Calculated properties

compound  symmetry  case  theory  remark  surface energy σ [J/m^2]
Mg₄Au₃Ga(110) surface  No. 123  9.3-Å-thick slab  r2SCAN+SOC  doubtful: it includes the strain energy of another functional's geometry  0.8
Au₂Ag(100) surface  No. 63  6.1-Å-thick slab  HSE  doubtful: it includes the strain energy of another functional's geometry  1.0
TiCoGe₂(100) surface  No. 129  3.7-Å-thick slab  r²SCAN  -  1.4
YNbSn(100) surface  No. 129  6.2-Å-thick slab  r²SCAN  -  1.6
MnCoAlB2  Amm2  (010) surface, 5.8 Å film  HSE  doubtful: it includes the strain energy of another functional's geometry  3.1
RhGeTe  Pbca  (010) surface, 9.6 Å film  PET-OMat-S (machine-learned potential)  -  0.9
ScCoNiGe₂(100) surface  No. 119  5.7-Å-thick slab  PET-OMat-S (machine-learned potential)  -  1.6
NbNi3  R-3m  (0001) surface, 12.8 Å film  HSE  doubtful: it includes the strain energy of another functional's geometry  2.3
Ti₆CoS₂(10-10) surface  No. 189  17.3-Å-thick slab  MACE-MPA-0 (machine-learned potential)  -  1.3
Ag₄Al₃(11-20) surface  No. 160  5.8-Å-thick slab  HSE  doubtful: it includes the strain energy of another functional's geometry  0.9
Y₅RuCu₄(110) surface  No. 123  9.6-Å-thick slab  SOGGA  doubtful: it includes the strain energy of another functional's geometry  1.3
CaCuIn  P-62m  (10-10) surface, 12.7 Å film  GGA-PBEsol  -  1.0